| crystal | case | theory | remark | reaction energy (each species adsorbed separately) [eV] |
|---|---|---|---|---|
| the reaction Mo(PhEt)2* → Mo(cyclo[C(CHCH3)CHCHCHCHCH])(PhEt)* + H* on Mo(110) | PhEt: ethylbenzene | rev-vdW-DF2 | this method puts whole depositions too far uphill | -3.53 |